First-principles data

compound, space group, system, method, mean transverse strain [%]
B3 N1 P2, P3m1, +1.5% uniaxial strain parallel to [11-20], PBE, -0.258
Cd5Hg3S7Se, R3m, +3% uniaxial strain along [0001], PBE, -0.868
Hf1 Mg1 O6 Sn1 Zn1, R3, +1.2% uniaxial strain parallel to [0001], r2SCAN, -0.304
GeSi5, P3m1, +2% uniaxial strain along [0001], PBE, -0.298